DFT results

| crystal | space group | system | method | remark | result | experimental value |
|---|---|---|---|---|---|---|
| AsSeI | P3m1 | - | rev-vdW-DF2 | - | hole eff. mass (directional harmonic avg.) 0.529 m_e; isotropic shear modulus μ (Hill approximation) 15.73 GPa; E<sub>VRH</sub> 39.59 GPa; elastic stiffness constant C<sub>11</sub> 75.37 GPa; elastic stiffness constant C<sub>12</sub> 23.25 GPa | - |
| Lu2Pd2Si | Immm | - | r²SCAN | doubtful | electronic DOS in a window of about ±0.2 eV centered on the Fermi energy 0.572 states/eV per atom | - |
| YHf<sub>2</sub>N<sub>3</sub> | P-3m1 | under uniaxial strain of +2% in the [0001] direction, other dimensions fixed | SevenNet-0 (machine-learned potential) | - | softest optical mode frequency at q = 0 (negative if unstable) 77.25 cm^-1 | - |
| GdIr<sub>2</sub>Ga<sub>2</sub> | I4/mmm | uniaxial strain ε = +2% along [001] | PBEsol+SOC | - | net magnetization 1.41 μB/atom | - |
| RbK3Na2As2 | P3m1 | - | LC-ωPBE | - | calculated smallest direct gap 4.811 eV | - |
| Mg3ZnSTe3 | R3m | - | r²SCAN | - | enthalpy of formation -1.04 eV/atom | - |
| AuLi | P2<sub>1</sub>3 | - | r²SCAN | - | calculated density 11.05 g/cm^3; mean NN distance 2.597 Å; lattice parameter a 4.967 Å; mean Li-site bond distance (CN = 7) 2.661 Å | - |
| TiRhPt | P63/mmc | - | r²SCAN | - | ρ(300 K) 44.5 μΩ·cm | - |
| Ba2CN2Br2 | C2/m | -1% biaxial strain in the (001) plane | GGA-PBEsol | - | static k value 8.1 | - |
| Li<sub>2</sub>InAlSe<sub>4</sub> | I-4 | - | GGA-PBEsol | - | bulk elastic modulus 36 GPa | - |
| zinc-blende InP | F-43m | -2.25% biaxial strain in the (110) plane | CAM-B3LYP | - | calculated E<sub>gap</sub> 3.83 eV | unstrained InP (cubic (-43m), F-43m): band gap = 1.35 eV |
| CaMg2S3 | P-3m1 | - | optB88-vdW | - | electron effective mass m* 0.50 m_e | - |